Computed values

## amorphous In-Zn oxide (In:Zn = 5:1), O atom (bonded to 2 In and 1 Zn; to 3 In and 1 Zn without the defect; 3.63 Å from the defect) at an O vacancy (charge +2; the missing O was bonded to 1 In and 2 Zn; nearest metals In at 2.4 Å, Zn at 2.4 Å, Zn at 2.7 Å, In at 3.6 Å and In at 3.7 Å)
HSE06 on r2SCAN geometries results
remark: such values missed their lab check; a learned potential made the glass
electric quadrupole coupling constant C_Q of the O-17 nucleus: 5.02 MHz

## bare Ru(0001), reaction HfCp(NMe2)3 → Hf(C5H5)(NMe2)2* + NMe2* (HfCp(NMe2)3 = (cyclopentadienyl)tris(dimethylamido)hafnium) at a full inhibitor layer of pivalic acid (bound by tBuCOOH → C5H9O2* + ½ H2; 3.8 per nm²), less one molecule per cell,, 1.57 nm² cell, gas at 10 Pa
transition-state theory on r2SCAN+rVV10 results
remark: not checked against measurements; the inhibitors move aside, over an unknown barrier; the product can fall back, so it assumes a further step that takes 1 s; with estimated vibrations
log10 of the net rate per site in s⁻¹ at 150 °C, ignoring competing reactions: -22.0
log10 of the net rate per site in s⁻¹ at 250 °C, ignoring competing reactions: -21.7
log10 of the net rate per site in s⁻¹ at 350 °C, ignoring competing reactions: -21.5

## zinc-blende SiGe, Cd_Si center, ordered phase of the alloy, minimum-energy defect configuration at each q
r²SCAN results
remark: not checked against measurements
minimum principal component of the elastic dipole tensor, charge state -1, Fermi level at the valence band maximum (positive for expansion): 0.9 eV
intermediate principal value of the elastic dipole tensor (positive = expansive) for charge state -1, Fermi level at the VBM: 8.4 eV
largest eigenvalue of the defect force-dipole tensor at charge -1, with the Fermi level at the valence band edge (positive when the defect expands the lattice): 8.4 eV

## otherwise H-covered 4H-SiC(0001) with bilayer steps, reaction N2(g) → N2* (addition to dangling bonds; one N atom bonds to each site) at two neighbouring atoms of a step's edge (bare C and bare C), 2.62 nm² cell
transition-state theory on HSE06-D3(BJ)//r2SCAN+rVV10 results
remark: r2SCAN+rVV10 missed its lab check on barriers; a spin crossing wasn't calculated; its electronic state is in doubt
log₁₀ of the rate of crossing the barrier from the gas, per free site, in s⁻¹, at p = 1 Torr and T = 1100 °C: -0.1
log₁₀ of the rate of crossing the barrier from the gas, per free site, in s⁻¹, at p = 1 Torr and T = 1350 °C: 0.5
log₁₀ of the rate of crossing the barrier from the gas, per free site, in s⁻¹, at p = 1 Torr and T = 1600 °C: 1.0

## a-SiO2 with an OH site density of 4.1 sites/nm², Mo(C6H6)2 adsorbed on a full inhibitor layer of acetic acid (bound by AcOH + OH* → C2H3O2* + H2O; 3.4 per nm²), 1.45 nm² periodic slab, gas held at 10 Pa
transition-state theory on rev-vdW-DF2//r2SCAN+rVV10 results
remark: not checked against measurements; a structure isn't fully relaxed; one patch of a glass that a learned potential made; the slab has a lower form; with estimated vibrations
log₁₀ of the equilibrium fractional surface coverage of the undissociated molecule at 250 °C, reactions excluded: -7.3

## beta-Si3N4 [P63/m], vacancy of N, on the N site with 3 Si neighbours at a mean 1.74 Å, net spin 1 μB at charge 0 and 0 μB at charge -1, in a metastable form at charge 0
r²SCAN results
remark: such barriers missed their lab check, and real ones can be far lower
classical electron capture barrier at charge 0 from the configuration coordinate diagram: 0.65 eV
Marcus barrier height for electron trapping at the defect with charge 0: 0.61 eV
classical barrier to hole trapping by the defect in charge state -1, from configuration-coordinate curves: 0.72 eV
Eb (Marcus), hole capture, q = -1: 0.53 eV

## TaN [P-6m2], WC-type structure, under a constant hydrostatic pressure of 8 GPa, in shear on (0001) along [1-100], other stresses relaxed, stress and strain counted from the hydrostatic state
r²SCAN results
length of the most stretched Ta–N bond at 16.4% shear strain: 2.526 Å
length of the most stretched Ta–N bond at 17.5% shear strain: 2.567 Å
length of the most stretched Ta–N bond at 19.2% shear strain: 2.627 Å
length of the most stretched Ta–N bond at 21% shear strain: 2.689 Å

## homolytic cleavage of the Ru–Cl bond in gaseous RuCl
B2GP-PLYP-D3(BJ)//ωB97X-D3(BJ) results
remark: not checked against measurements; includes a large, rough spin-orbit shift; an atom's spin-orbit lowering may be too small
0 K bond dissociation energy: 3.67 eV

## gas-phase ion-pair formation e⁻ + SiMe(CF3) → SiMe⁺ + CF3⁻ + e⁻
CCSD(T)//ωB97X-D3(BJ) results
remark: not checked against measurements
0 K thermochemical threshold energy: 8.40 eV

## amorphous HfO2 film with TiN(001) top and bottom electrodes and 5.2 × 10¹⁴ cm⁻² of extra oxygen, N atom (bonded to 5 Ti at 2.05 to 2.17 Å; 3.5 Å from the defect's centre; in the electrode's outer plane) at Al on Hf's site (3.1 Å into the amorphous HfO2 from the electrode's outer plane) in a stack
PBEsol ΔSCF on r2SCAN geometries results
remark: atoms' shifts narrowly missed their lab check; one small model of the interface; the stack has a lower, rebuilt form; includes a wider rearrangement of the stack
N 1s binding energy relative to the Fermi level, calibrated to one measured line: 396.64 eV
N 1s BE shift vs. the mean BE inside the defect-free electrode: -0.86 eV
initial-state N 1s CLS vs. the mean electrode-interior line without the defect: -0.77 eV
final-state (FS) part of the nitrogen 1s photoemission shift from the average line inside the electrode before the defect is introduced: -0.09 eV

## the reaction SiHN(C(CH3)(NCH3))(CH3)* → SiN(C(CH3)(NCH3))(CH3)* + H* on Ni(111)
rev-vdW-DF2 results
remark: not checked against measurements
reaction energy relative to isolated adsorbed species, without coadsorbate interactions: -0.32 eV

## underdense amorphous InGaZnO4 of density 5.24 g/cm³, In atom (bonded to 6 O; to 5 O without the defect; 2.85 Å from the defect) at interstitial H (charge -1; as a hydroxyl; nearest metals Zn at 2.5 Å, Ga at 2.7 Å, In at 2.9 Å, Ga at 3.3 Å and Ga at 3.6 Å)
HSE06 on r2SCAN geometries results
remark: such values missed their lab check, which had only other elements; a learned potential made the glass; metals trap two of the electrons, and in HSE06 such forms are almost never as stable as charge +1; includes a lasting rearrangement of the glass
¹¹⁵In quadrupolar coupling constant C_Q: 196 MHz